Simulation summary

optB88-vdW predicts that a neutral Ir vacancy (site 3 of 3) in La2Ir4Sn3Ge (P-4m2) (30-atom cell) has a D(E) averaged from about 0.4 eV below to about 0.4 eV above E_F of 0.562 states/eV per atom.
r2SCAN meta-GGA predicts that LaScGa2 (No. 123) has a D(E) averaged from about 0.4 eV below to about 0.4 eV above E_F of 0.580 states/eV per atom.
HSE06 hybrid DFT predicts that a substitutional Lu impurity at the Sc site in CaScZn4 (No. 216) (on 1 of 4 sublattice sites) has a D(E) averaged from about 0.4 eV below to about 0.4 eV above E_F of 0.405 states/eV per atom.
DFT (PBEsol) predicts that a neutral As vacancy in Ti2NAs (R3m) (28-atom cell) has a D(E) averaged from about 0.4 eV below to about 0.4 eV above E_F of 0.450 states/eV per atom.
rVV10 gives a neutral Se vacancy (site 2 of 4) in SnPt2S2Se4 (No. 8) (36-atom host supercell) (remark: doubtful: the average over energy may be far from the value at the Fermi level itself, and can even change the other way) a D(E) averaged from about 0.4 eV below to about 0.4 eV above E_F of 0.216 states/eV per atom.
DFT-LDA predicts that Sc2Zr2Se3S3 (Pm) has a D(E) averaged from about 0.4 eV below to about 0.4 eV above E_F of 0.310 states/eV per atom.
r2SCAN meta-GGA predicts that Ca2Pt3PdZn4 (P-4m2) has a D(E) averaged from about 0.4 eV below to about 0.4 eV above E_F of 0.299 states/eV per atom.
r2SCAN meta-GGA predicts that a neutral Ta-on-Ti antisite in TiTaO4 (No. 14) (36-atom host supercell) has a D(E) averaged from about 0.4 eV below to about 0.4 eV above E_F of 0.297 states/eV per atom, a spin polarisation near the Fermi level of 50.33 %, a total spin moment per cell of 6.815 μ_B and a largest on-site spin moment of 0.766 μ_B.
HISS predicts that Au2Cu2Sn3Bi (P3m1) has a D(E) averaged from about 0.4 eV below to about 0.4 eV above E_F of 0.352 states/eV per atom.
HSE06 hybrid DFT predicts that a substitutional Cd impurity at the Sc site in ScZrRuGa (No. 99) (on 1 of 8 sublattice sites) has a D(E) averaged from about 0.4 eV below to about 0.4 eV above E_F of 0.215 states/eV per atom.
DFT (PBEsol) predicts that NbMoN (No. 156) has a D(E) averaged from about 0.4 eV below to about 0.4 eV above E_F of 0.619 states/eV per atom.
DFT (PBEsol) gives a substitutional Nb impurity at the Ti site in TiMo3Si2C6 (No. 156) (on 1 of 4 sublattice sites) a D(E) averaged from about 0.4 eV below to about 0.4 eV above E_F of 0.441 states/eV per atom.
GAM gives a neutral Mo-on-Mg antisite in MgZr2Mo (No. 123) (32-atom host supercell) a D(E) averaged from about 0.4 eV below to about 0.4 eV above E_F of 1.037 states/eV per atom.
r2SCAN meta-GGA gives a neutral Zn vacancy in Zr2ZnN (No. 194) (32-atom host supercell) a D(E) averaged from about 0.4 eV below to about 0.4 eV above E_F of 0.503 states/eV per atom.
r2SCAN meta-GGA predicts that a neutral C vacancy (next to 1 Nb, 3 Ta and 2 V) in VTa2NbC4 (I-4m2) (32-atom cell) has a D(E) averaged from about 0.4 eV below to about 0.4 eV above E_F of 0.426 states/eV per atom.
optB86b-vdW gives YRh2GaSi (No. 129) a D(E) averaged from about 0.4 eV below to about 0.4 eV above E_F of 0.579 states/eV per atom.
HSE12s gives a neutral Si vacancy (6-fold site) in Co6ZrSi4 (No. 187) (33-atom host supercell) a D(E) averaged from about 0.4 eV below to about 0.4 eV above E_F of 0.246 states/eV per atom, a spin polarisation near the Fermi level of -17.78 %, a total spin moment per cell of 27.07 μ_B and a largest on-site spin moment of 2.036 μ_B.
r2SCAN+SOC predicts that a neutral Hf vacancy (next to 2 Hf, 2 In and 10 Zn) in Hf2Zn3In (No. 69) (36-atom host supercell) has a D(E) averaged from about 0.4 eV below to about 0.4 eV above E_F of 0.466 states/eV per atom.
mBEEF gives a substitutional Cd impurity at the Ca site in Ca6YSe8 (No. 139) (on 1 of 12 sublattice sites) a D(E) averaged from about 0.4 eV below to about 0.4 eV above E_F of 0.453 states/eV per atom.
r2SCAN meta-GGA predicts that a substitutional As impurity at the Sn site (next to 2 Ge and 2 Si) in Sn2Ge5Si (No. 6) (12.5% As doping) has a D(E) averaged from about 0.4 eV below to about 0.4 eV above E_F of 0.172 states/eV per atom.
DFT (PBEsol) predicts that a substitutional As impurity at the Si site in Cu5Si2S7 (No. 1) (on 1 of 4 sublattice sites) has a D(E) averaged from about 0.4 eV below to about 0.4 eV above E_F of 0.369 states/eV per atom.
r2SCAN+D3(BJ) gives WTiMo2S8 (No. 44) a D(E) averaged from about 0.4 eV below to about 0.4 eV above E_F of 0.250 states/eV per atom.
DFT-LDA gives a neutral Al vacancy in Zr5Al2Sb (No. 69) (32-atom host supercell) (remark: doubtful: the average over energy may be far from the value at the Fermi level itself, and can even change the other way) a D(E) averaged from about 0.4 eV below to about 0.4 eV above E_F of 1.104 states/eV per atom.
rMS-RPBEl predicts that TiCo2Al5 (No. 139) has a D(E) averaged from about 0.4 eV below to about 0.4 eV above E_F of 0.431 states/eV per atom.
r2SCAN meta-GGA predicts that a substitutional Ir impurity at the Ta site (6-fold site) in ε-tantalum nitride (No. 189) (on 1 of 18 sublattice sites) has a D(E) averaged from about 0.4 eV below to about 0.4 eV above E_F of 0.133 states/eV per atom.
HSE06 hybrid DFT predicts that TaTi2Ni3Al18 (No. 5) has a D(E) averaged from about 0.4 eV below to about 0.4 eV above E_F of 0.288 states/eV per atom and a ΔH_mix relative to TiNiAl6 (C2) and TaNiAl6 (C2) of 0.870 meV per atom.
r2SCAN meta-GGA gives a substitutional Ag impurity at the Al site (next to 10 Al and 2 Mo) in MoAl5 (No. 15) (on 1 of 30 sublattice sites) a D(E) averaged from about 0.4 eV below to about 0.4 eV above E_F of 0.193 states/eV per atom.
MS0 gives Ti4MoRh11 (P4/mmm) (middle pair) a D(E) averaged from about 0.4 eV below to about 0.4 eV above E_F of 0.805 states/eV per atom.
r2SCAN meta-GGA predicts that Y2Nb2C3 (No. 2) has a D(E) averaged from about 0.4 eV below to about 0.4 eV above E_F of 0.422 states/eV per atom.
r2SCAN meta-GGA predicts that a substitutional Ba impurity at the Sc site (8-fold site) in Sc5Si3 (No. 193) (on 1 of 20 sublattice sites) has a D(E) averaged from about 0.4 eV below to about 0.4 eV above E_F of 0.582 states/eV per atom.
r2SCAN-L gives vanadium dioxide (No. 63) a D(E) averaged from about 0.4 eV below to about 0.4 eV above E_F of 0.453 states/eV per atom, a spin polarisation near the Fermi level of 99.59 % and a largest on-site spin moment of 1.711 μ_B.
TM predicts that a neutral Ta interstitial in TaNb5C3 (R3) (36-atom cell) (remark: doubtful: the average over energy may be far from the value at the Fermi level itself, and can even change the other way) has a D(E) averaged from about 0.4 eV below to about 0.4 eV above E_F of 0.438 states/eV per atom.